Calculated properties

Sc3Sb2Te (C2/m), C2/m order | optB88-vdW | N(E) within ~0.4 eV of EF 0.483 states/eV per atom
AlCu4 (P2_13), +3% biaxial strain in the (001) plane, other dimensions held | r2SCAN (remark: doubtful) | N(E) within ~0.4 eV of EF 0.288 states/eV per atom | energy difference ΔE with respect to the unstrained lattice 19.18 meV/atom
Pt2CoPdNi4Si4 (Fmm2) | r2SCAN+SOC | N(E) within ~0.4 eV of EF 0.383 states/eV per atom
PuB6 (P4/mmm) | HISS | N(E) within ~0.4 eV of EF 0.149 states/eV per atom | maximum local spin moment 5.292 Bohr magnetons
Cu3GeTe2 (P63/mmc), on the lattice of Ni3GeTe2 | HSE06 | N(E) within ~0.4 eV of EF 0.284 states/eV per atom
Sn4Ru6Pd (P3m1) | r2SCAN | N(E) within ~0.4 eV of EF 0.721 states/eV per atom | spin polarization around the Fermi energy -13.14 % | maximum local spin moment 1.458 Bohr magnetons
Ni7Ge2Si2 (P3m1), at 6 GPa | rSCAN | N(E) within ~0.4 eV of EF 0.479 states/eV per atom
In7AlP8 (Pmm2) | r2SCAN (remark: doubtful: the cells may differ in a second way, such as a distortion that only some of them made, so their differences needn't come from the stated change) | N(E) within ~0.4 eV of EF 0.305 states/eV per atom